LiZnAsO4 (space group Imma) by DFT-r2SCAN → shear modulus 62 GPa, elastic modulus 158 GPa